DFT results

When the reaction [C6H5S]* + HfCl4 → Cl* + [C6H5S]HfCl3* at a full inhibitor layer of benzenethiol (bound by PhSH → C6H5S* + ½ H2; 2.0 per nm²), less one molecule per cell, on bare W(110) (1.48 nm² cell, gas at 10 Pa) is calculated with transition-state theory on r2SCAN+rVV10 (remark: not checked against measurements; a higher saddle may lie on the way; the product can fall back, so it assumes a further step that takes 1 s; with estimated vibrations), the log₁₀ of the net reaction rate per surface site (s⁻¹) at 150 °C, side reactions ignored is -9.6, the log₁₀ of the net reaction rate per surface site (s⁻¹) at 250 °C, side reactions ignored is -7.8 and the log₁₀ of the net reaction rate per surface site (s⁻¹) at 350 °C, side reactions ignored is -6.5.
We ran optB88-vdW//r2SCAN+rVV10 on the reaction CCTBA → Co2(CO)5(C6H10)* + CO* (CCTBA = dicobalt hexacarbonyl tert-butylacetylene) at a full inhibitor layer of aniline (bound by aniline → C6H6N* + ½ H2; 5.4 per nm²) on bare Cu(111) (1.48 nm² cell) (remark: not checked against measurements; a product has no bond to the surface, and might desorb; a surface atom is drawn up, over an unknown barrier) and found that its reaction energy from the separated reactants to the adsorbed products is 0.92 eV.
We ran r2SCAN+rVV10 on MoO2Cl2 adsorbed on a full inhibitor layer of octylphosphonic acid (bound by OctPO3H2 → PC8H18O3* + ½ H2; 5.9 per nm²), less one molecule per cell, on clean (110) surface of molybdenum (1.54 nm² surface unit cell) (remark: it binds more strongly between the inhibitors; the reference layer relaxed to a lower form) and found that its shortest distance from the molecule's Mo to an inhibitor's H is 3.04 angstrom, its Mo height of the precursor above the pristine layer's top heavy atom is 0.9 angstrom and its net molecular charge in the adsorbed state (Bader partitioning) is -0.35 e.
We ran r2SCAN+rVV10 on the reaction Ru(chd)(CO)3 → C9H7O3Ru* + H* (by C-H scission, on the surface's metal atoms; Ru(chd)(CO)3 = tricarbonyl(1,3-cyclohexadiene)ruthenium) at a full inhibitor layer of aniline (bound by aniline → C6H6N* + ½ H2; 4.5 per nm²), less one molecule per cell, on bare TiN(100) (1.78 nm² cell) (remark: not checked against measurements; other bonds change too) and found that its reaction energy from the separated reactants to the adsorbed products is 0.95 eV.
When the reaction O-[C3H9Si]* + Y(MeCp)3 → O-Y(MeCp)2* + [C3H9Si]MeCp (Y(MeCp)3 = tris(methylcyclopentadienyl)yttrium) at a full inhibitor layer of (dimethylamino)trimethylsilane (bound by SiMe3(NMe2) + H* → SiC3H9* + C2H7N; 2.5 per nm²) on a-HfO<sub>2</sub> with an OH site density of 6.7 sites/nm² (surface cell area 1.19 nm², p = 10 Pa) is calculated with transition-state theory on optB88-vdW//r2SCAN+rVV10 (remark: not checked against measurements; from a constrained structure, not a true saddle; one patch of a glass that a learned potential made; the final products' energy is unknown; with estimated vibrations), the log₁₀ of the net reaction rate per surface site (s⁻¹) at 150 °C, side reactions ignored is -33.5, the log₁₀ of the net reaction rate per surface site (s⁻¹) at 250 °C, side reactions ignored is -27.7 and the log₁₀ of the net reaction rate per surface site (s⁻¹) at 350 °C, side reactions ignored is -23.8.
We ran HSE06-D3(BJ)//r2SCAN+rVV10 on H2 adsorbed on hydroxylated monoclinic ZrO2(-111), with 4.5 bridging OH per nm², carrying the product of Ru(C6H6)(chd) → Ru(C6H6)* + chd (1.33 nm² cell) (remark: not checked against measurements) and found that its energy change on adsorption of the intact molecule (negative if bound) is -0.19 eV.
We ran transition-state theory on rev-vdW-DF2//r2SCAN+rVV10 on the reaction O-H* + Ru(tmm)(CO)3 → O-Ru(CO)3(tmm·H)* (Ru(tmm)(CO)3 = tricarbonyl(trimethylenemethane)ruthenium) at a full inhibitor layer of pyridine (bound by pyridine → C5H4N* + H*; 2.0 per nm²) on a-MoO<sub>3</sub> surface (4.1 OH nm⁻²) representing the native oxide of molybdenum (surface cell area 1.46 nm², p = 10 Pa) (remark: not checked against measurements; a structure isn't fully relaxed; from a constrained structure, not a true saddle; its electronic state is in doubt; one patch of a glass that a learned potential made; with estimated vibrations) and found that its log10 k<sub>r</sub> (reverse reaction, k<sub>r</sub> in s⁻¹) at 250 °C is 5.5.
We ran transition-state theory on rev-vdW-DF2//r2SCAN+rVV10 on the reaction O-H* + Ru(tmm)(CO)3 → O-Ru(CO)3(tmm·H)* (Ru(tmm)(CO)3 = tricarbonyl(trimethylenemethane)ruthenium) at a full inhibitor layer of (dimethylamino)dimethyl(3,3,3-trifluoropropyl)silane (bound by SiMe2(C2H4CF3)(NMe2) + H* → SiC5H10F3* + C2H7N; 2.1 per nm²) on a-SiO<sub>2</sub> with an OH site density of 4.1 sites/nm² (surface cell area 1.45 nm², p = 10 Pa) (remark: not checked against measurements; from a constrained structure, not a true saddle; one patch of a glass that a learned potential made; the product can fall back, so it assumes a further step that takes 1 s; the slab has a lower form; with estimated vibrations) and found that its log₁₀ of the net reaction rate per surface site (s⁻¹) at 150 °C, side reactions ignored is -19.0, its log₁₀ of the net reaction rate per surface site (s⁻¹) at 250 °C, side reactions ignored is -18.1 and its log₁₀ of the net reaction rate per surface site (s⁻¹) at 350 °C, side reactions ignored is -17.5.
When the reaction N-H* + Hf(MeCp)2Me(OMe) → N-Hf(MeCp)2Me* + MeOH (Hf(MeCp)2Me(OMe) = methoxo(methyl)bis(methylcyclopentadienyl)hafnium) on amorphous Si3N4 with 4.3 F and 4.3 NH per nm² (1.16 nm² cell, gas at 10 Pa) is calculated with transition-state theory on rev-vdW-DF2//r2SCAN+rVV10 (remark: this method missed its lab check on sticking probabilities; its edge-sharing tetrahedra may be unusually reactive; one patch of a glass that a learned potential made; the slab has a lower form; with estimated vibrations), the log₁₀ of the net reaction rate per surface site (s⁻¹) at 150 °C, side reactions ignored is -7.4, the log₁₀ of the net reaction rate per surface site (s⁻¹) at 250 °C, side reactions ignored is -6.7, the log₁₀ of the net reaction rate per surface site (s⁻¹) at 350 °C, side reactions ignored is -6.2 and the log₁₀ of the net reaction rate per surface site (s⁻¹) at 450 °C, side reactions ignored is -5.9.
We ran optB88-vdW//r2SCAN+rVV10 on the reaction Mo(NtBu)2(NMe2)2 → Mo(NtBu)2(NMe2)* + NMe2* (Mo(NtBu)2(NMe2)2 = bis(tert-butylimido)bis(dimethylamido)molybdenum) on disordered RuO2 layer on Ru(0001), with 3.8 OH per nm² (a model of ruthenium's native oxide) (1.57 nm² cell) (remark: r2SCAN+rVV10 missed its lab check on barriers; its electronic state is in doubt; one patch of a glass that a learned potential made) and found that its transition-state energy referenced to the reactants at infinite separation is -1.30 eV.
When the initial uptake of bis(cyclopentadienyl)dimethylhafnium with no inhibitor on pristine Cu(111) against a methylated amorphous SiO<sub>2</sub> model of SiOCH bearing 2.8 Si-CH<sub>3</sub> and 1.4 OH groups per nm² (10 Pa precursor partial pressure) is calculated with transition-state theory on optB88-vdW//r2SCAN+rVV10 (no better than guessing on published processes) (remark: r2SCAN+rVV10 missed its lab check on sticking probabilities; first steps on ideal surfaces, not a film's selectivity; one patch of a glass that a learned potential made; the limits are for a further step that takes 1 s or no time; the slab may have a lower form; this approach missed its lab check on selectivity; uptake on Cu(111) may be too high), the lower limit of the common logarithm of the Cu(111)-to-SiOCH uptake-rate ratio at 150 °C is -8.1, the lower limit of the common logarithm of the Cu(111)-to-SiOCH uptake-rate ratio at 250 °C is -6.1, the lower limit of the common logarithm of the Cu(111)-to-SiOCH uptake-rate ratio at 350 °C is -4.7, the upper limit of log10 of the uptake rate on Cu(111) over that on SiOCH at 150 °C is -4.2, the upper limit of log10 of the uptake rate on Cu(111) over that on SiOCH at 250 °C is -3.2 and the upper limit of log10 of the uptake rate on Cu(111) over that on SiOCH at 350 °C is -2.5.
We ran transition-state theory on r2SCAN+rVV10 on the reaction HfCl4 → HfCl3* + Cl* at a full inhibitor layer of 1-hexene (bound by BuCHCH2 → C6H11* + ½ H2; 4.4 per nm²) on clean (0001) surface of ruthenium (surface cell area 1.57 nm², p = 10 Pa) (remark: not checked against measurements; from a constrained structure, not a true saddle; the inhibitors move aside, over an unknown barrier; the top may be a constrained point on the way into the layer; with estimated vibrations) and found that its Arrhenius activation energy E<sub>a</sub> with the adsorbed state as initial state, T = 250 °C is 1.08 eV, its log10 of the attempt frequency for reaction from the adsorbed state in s⁻¹ at 250 °C is 12.4, its decadic logarithm of the rate coefficient in s⁻¹ for reaction out of the adsorbed state at 250 °C is 2.0, its log10 k<sub>r</sub> (reverse reaction, k<sub>r</sub> in s⁻¹) at 250 °C is 2.1 and its base-10 logarithm of the per-site forward rate in s⁻¹ at 250 °C, assuming no reverse reaction is -6.6.
We ran transition-state theory on HSE06-D3(BJ)//r2SCAN+rVV10 on H2O adsorbed on a full inhibitor layer of butylphosphonic acid (bound by BuPO3H2 + OH* → PC4H10O3* + H2O; 1.4 per nm²) on a-WO<sub>3</sub> surface (4.1 OH nm⁻²) representing the native oxide of tungsten (1.46 nm² surface unit cell) (remark: r2SCAN+rVV10 missed its lab check on layers' densities and losses; one patch of a glass that a learned potential made) and found that its E<sub>a</sub>(molecular desorption, 250 °C) in the Arrhenius rate law is 0.51 eV, its log10 of the rate coefficient for molecular desorption in s⁻¹ at 150 °C is 10.4, its log10 of the rate coefficient for molecular desorption in s⁻¹ at 250 °C is 11.6, its log10 of the rate coefficient for molecular desorption in s⁻¹ at 350 °C is 12.3 and its log10 of the rate coefficient for molecular desorption in s⁻¹ at 450 °C is 12.9.
When the reaction Mo(MeCp)(CO)2(NO) → Mo(MeCp)(CO)(NO)* + CO (Mo(MeCp)(CO)2(NO) = dicarbonyl(methylcyclopentadienyl)(nitrosyl)molybdenum) on a-Ta<sub>2</sub>O<sub>5</sub> with an OH site density of 4.7 sites/nm² (surface cell area 1.27 nm², p = 10 Pa) is calculated with transition-state theory on ωB97M-V//r2SCAN+rVV10 (remark: r2SCAN+rVV10 missed its lab check on sticking probabilities; one patch of a glass that a learned potential made; other bonds change too; the slab has a lower form; with estimated vibrations), the log₁₀ of the net reaction rate per surface site (s⁻¹) at 150 °C, side reactions ignored is -2.5, the log₁₀ of the net reaction rate per surface site (s⁻¹) at 250 °C, side reactions ignored is -1.2, the log₁₀ of the net reaction rate per surface site (s⁻¹) at 350 °C, side reactions ignored is -1.4 and the log₁₀ of the net reaction rate per surface site (s⁻¹) at 450 °C, side reactions ignored is -1.5.
We ran ωB97M-V//r2SCAN+rVV10 on tetrakis(dimethylamido)hafnium adsorbed on a full inhibitor layer of aniline (bound by aniline → C6H6N* + H*; 2.7 per nm²), less one molecule per cell, on bare amorphous Al<sub>2</sub>O<sub>3</sub> surface (1.11 nm² surface unit cell) (remark: not checked against measurements; one patch of a glass that a learned potential made) and found that its energy change on adsorption of the intact molecule (negative if bound) is -1.44 eV.
We ran HSE06-D3(BJ)//r2SCAN+rVV10 on the reaction MoO2Cl2 → MoO2Cl* + Cl* at a full inhibitor layer of aniline (bound by aniline + OH* → C6H6N* + H2O; 4.9 per nm²), less one molecule per cell, on (0001) facet of wurtzite-type ZnO bearing 5.6 bridging hydroxyl (OH) groups per square nanometer (1.44 nm² surface unit cell) (remark: not checked against measurements; in the adsorbed product the ligand only bridges to the surface; other bonds change too; the polar slab has an unscreened field) and found that its reaction energy from the separated reactants to the adsorbed products is -1.57 eV.
When tetrakis(dimethylamido)hafnium adsorbed on a full inhibitor layer of (dimethylamino)trimethylsilane (bound by SiMe3(NMe2) → SiC5H14N* + ½ H2; 1.9 per nm²) on clean (111) surface of iridium (1.59 nm² surface unit cell) is calculated with transition-state theory on r2SCAN+rVV10 (remark: not checked against measurements; with estimated vibrations), the E<sub>a</sub>(molecular desorption, 250 °C) in the Arrhenius rate law is 0.78 eV, the log10 of the pre-exponential factor for molecular desorption in s⁻¹ at 250 °C is 19.1, the log10 of the rate coefficient for molecular desorption in s⁻¹ at 150 °C is 9.8, the log10 of the rate coefficient for molecular desorption in s⁻¹ at 250 °C is 11.6 and the log10 of the rate coefficient for molecular desorption in s⁻¹ at 350 °C is 12.8.
We ran transition-state theory on r2SCAN+rVV10 on the reaction N-H* + Ru(EtCp)2 → N-Ru(EtCp)* + EtCpH (Ru(EtCp)2 = bis(ethylcyclopentadienyl)ruthenium) on theta-TaN(0001), NH-terminated, with NH filling all sites of the next N layer (surface cell area 0.89 nm², p = 10 Pa) (remark: this method missed its lab check on sticking probabilities; a structure isn't fully relaxed; crowded by its periodic images; its electronic state is in doubt) and found that its log10 k<sub>r</sub> (reverse reaction, k<sub>r</sub> in s⁻¹) at 250 °C is -2.3.